Calculated properties

With HISS, we obtain for the (100) Rb2VCl3F surface (space group Immm, #71) (film thickness 8.4 Å) (remark: not the ground state; doubtful: the run may have ended in a false, metastable or unconverged electronic or spin state) a largest spin moment on one atom of 2.382 μB.

Calculations on KVS2O8 (space group R-3, #148) with LDA+U yield a largest spin moment on one atom of 1.877 μB.

With DFT (r2SCAN), we obtain for the (001) Gd2ZrO5 surface (space group Cmcm, #63) (film thickness 16.3 Å) a largest spin moment on one atom of 6.750 μB.

With M06-SX, we obtain for CrO2 (space group Pnma, #62) a largest spin moment on one atom of 2.335 μB.

Calculations on ScHfCoZn (space group P4mm) with DFT (PBEsol) (remark: doubtful) yield a largest spin moment on one atom of 0.391 μB.

Calculations on P substituting for O (site 2 of 2) in CaNi4O8 (space group R-3m) (12.5% P) with r2SCAN+rVV10 (remark: doubtful: the cells may differ in a second way, such as a distortion that only some of them made, so their differences needn't come from the stated change) yield a largest spin moment on one atom of 0.818 μB.

Calculations on a neutral copper-on-germanium antisite in CuGeF6 (space group P-1, #2) (supercell of 32 atoms) with DFT (r2SCAN) yield a largest spin moment on one atom of 1.188 μB.

Calculations on beta-Mn3Al9Si with r2SCAN+rVV10 (remark: doubtful: the moment doesn't fit the electron count, so bands are partly filled on this k-mesh) yield a largest spin moment on one atom of 1.961 μB.